Calculated properties

[rev-vdW-DF2] (111) face of bare palladium, ordered monolayer of the carboxylic acid C11H5F17O2 (R-COOH → RCOO* + ½ H2, R = 1H,1H,2H,2H-perfluorodecyl), 3.81 molecules per square nanometre, with 1 in the computational cell (remark: this kind of calculation missed its lab check; r2SCAN+rVV10's magnetism here may be an artefact; such tilts were far too large): tilt of the tails from the surface normal = 30 degrees
[rev-vdW-DF2] pristine (001) facet of monoclinic-phase ZrO2, ordered monolayer of the sulfonic acid C4H10O3S (R-SO3H → RSO3* + H*, R = butyl, H* on a surface anion), 3.73 molecules per square nanometre, with 1 in the computational cell (remark: this kind of calculation missed its lab check; such tilts were far too large): tilt of the tails from the surface normal = 41 degrees
[rev-vdW-DF2] clean AlN(10-10) surface, ordered monolayer of the phosphonic acid C12H24F3O3P (R-PO(OH)2 → RPO3H* + H*, R = 12,12,12-trifluorododecyl, H* on a surface anion), 3.24 molecules per square nanometre, with 1 in the computational cell (remark: this kind of calculation missed its lab check; such tilts were far too large; protons moved, so the layer isn't quite the equation's product): tilt of the tails from the surface normal = 52 degrees